Simulation summary

SrCaSn4Se6 (C2/m, monoclinic) by r2SCAN (remark: doubtful: the cells may differ in a second way, such as a distortion that only some of them made, so their differences needn't come from the stated change) -> mean electronic dielectric constant ε_∞ 14.60
magnesium dicarbide (MgC2) (P42/mnm, tetragonal) by PBEsol -> mean electronic dielectric constant ε_∞ 4.286, long-wavelength refractive index n_∞ averaged over polarisation directions 2.070, optical birefringence (extraordinary minus ordinary) -0.170
Li8Po3Te (Pm-3m, cubic) by PBEsol -> mean electronic dielectric constant ε_∞ 5.709, long-wavelength refractive index n_∞ averaged over polarisation directions 2.389, optical birefringence (extraordinary minus ordinary) 0.000
K3Au3P2 (R-3m) by PBEsol (remark: doubtful) -> mean electronic dielectric constant ε_∞ 9.111, long-wavelength refractive index n_∞ averaged over polarisation directions 3.018
wurtsalt ZnZrN2 (P3m1) by PBEsol -> mean electronic dielectric constant ε_∞ 8.906, long-wavelength refractive index n_∞ averaged over polarisation directions 2.984, optical birefringence (extraordinary minus ordinary) -0.310
Cs2BaCl2Br2 (I4/mmm, tetragonal) by r2SCAN -> mean electronic dielectric constant ε_∞ 2.416, long-wavelength refractive index n_∞ averaged over polarisation directions 1.554, optical birefringence (extraordinary minus ordinary) 0.034
Cs2Pd2PtSe4 (Fmmm), +1.5% biaxial strain in the (010) plane, other dimensions held by PBEsol (remark: doubtful) -> mean electronic dielectric constant ε_∞ 7.092, long-wavelength refractive index n_∞ averaged over polarisation directions 2.663
GaAl3BP5 (R3m, rhombohedral), (0001) biaxial strain, ε = -2% by PBEsol (remark: doubtful) -> mean electronic dielectric constant ε_∞ 9.400, long-wavelength refractive index n_∞ averaged over polarisation directions 3.066
CsInSe2 (C2/c, monoclinic) by PBEsol -> mean electronic dielectric constant ε_∞ 4.718, long-wavelength refractive index n_∞ averaged over polarisation directions 2.172
LiTlCl2 (Cmcm, orthorhombic), (010) biaxial strain, ε = -1.5% by SOGGA -> mean electronic dielectric constant ε_∞ 3.756, long-wavelength refractive index n_∞ averaged over polarisation directions 1.938
Cd2Zn2S3Se (Pm, monoclinic), same cell size and shape as Mg2Zn2S3Se by r2SCAN+D4 -> mean electronic dielectric constant ε_∞ 5.643, long-wavelength refractive index n_∞ averaged over polarisation directions 2.376
Be2SSe (I-42d), at 4 GPa by PBEsol+D3(BJ)-ATM -> mean electronic dielectric constant ε_∞ 5.835, long-wavelength refractive index n_∞ averaged over polarisation directions 2.416, optical birefringence (extraordinary minus ordinary) 0.001
ordered MgS0.2Se0.8 (I4/mmm, tetragonal), (001) biaxial strain, ε = +0.75% by LDA -> mean electronic dielectric constant ε_∞ 6.522, long-wavelength refractive index n_∞ averaged over polarisation directions 2.554, optical birefringence (extraordinary minus ordinary) -0.012
wurtz-stannite CZSiS by r2SCAN+D3(BJ)-ATM -> mean electronic dielectric constant ε_∞ 6.695, long-wavelength refractive index n_∞ averaged over polarisation directions 2.587
Fr6O2IBr (P-6m2, hexagonal) by r2SCAN+D3(BJ)-ATM -> mean electronic dielectric constant ε_∞ 3.435, long-wavelength refractive index n_∞ averaged over polarisation directions 1.853
calcium pyroniobate (Ca2Nb2O7) (C2/m, monoclinic) by PBEsol -> mean electronic dielectric constant ε_∞ 3.617, long-wavelength refractive index n_∞ averaged over polarisation directions 1.902 [expt.: Ca2Nb2O7 (P21): refractive index = 2.17 (single crystal, greatest principal value)]
Y2Na2S2TeSe (Amm2, orthorhombic) by r2SCAN -> mean electronic dielectric constant ε_∞ 6.036, long-wavelength refractive index n_∞ averaged over polarisation directions 2.457
Ga3AlP2As2 (R3m, rhombohedral), under biaxial strain of +3% in the (11-20) plane, other dimensions fixed by PBEsol (remark: doubtful) -> mean electronic dielectric constant ε_∞ 12.04, long-wavelength refractive index n_∞ averaged over polarisation directions 3.470
Ca3SbCl3 (Pm-3m, cubic) by PBEsol -> mean electronic dielectric constant ε_∞ 4.745, long-wavelength refractive index n_∞ averaged over polarisation directions 2.178, optical birefringence (extraordinary minus ordinary) 0.000
potassium hexafluorotantalate(V) (KTaF6) (R-3, rhombohedral) by EV93 -> mean electronic dielectric constant ε_∞ 1.718, long-wavelength refractive index n_∞ averaged over polarisation directions 1.311, optical birefringence (extraordinary minus ordinary) 0.000
Rb2Ra2O3 (C2/m, monoclinic) by PBEsol (remark: doubtful) -> mean electronic dielectric constant ε_∞ 4.211, long-wavelength refractive index n_∞ averaged over polarisation directions 2.052
MgZn5S2Se4 (Cm, monoclinic) by PBEsol -> mean electronic dielectric constant ε_∞ 6.434, long-wavelength refractive index n_∞ averaged over polarisation directions 2.537
MgGa2S2Te2 (C2, monoclinic) by PBEsol -> mean electronic dielectric constant ε_∞ 7.494, long-wavelength refractive index n_∞ averaged over polarisation directions 2.738
ordered ZnS0.6Se0.4 (C2, monoclinic) by r2SCAN -> mean electronic dielectric constant ε_∞ 5.819, long-wavelength refractive index n_∞ averaged over polarisation directions 2.412